The reaction [C6H6N]* + WF6 → F* + [C6H6N]WF5* at a full inhibitor layer of aniline (bound by aniline → C6H6N* + ½ H2; 2.7 per nm²) on clean tungsten (110) surface (surface cell area 1.48 nm², p = 10 Pa) was studied in transition-state theory on r2SCAN+rVV10 (remark: not checked against measurements; from a constrained structure, not a true saddle; with estimated vibrations), where its log10(k_rev/s⁻¹) at 400 °C equals 5.3.